Task: estimate the r²SCAN+rVV10//rev-vdW-DF2 result for NH2NH on Ru(10-15) in the presence of preadsorbed EtCp (1.8 ligands/nm²) (1.69 nm² cell) (remark: the same calculation in rev-vdW-DF2 missed its lab check on clean surfaces).
Answer: formation energy relative to NH3(g) and H2(g) 0.17 eV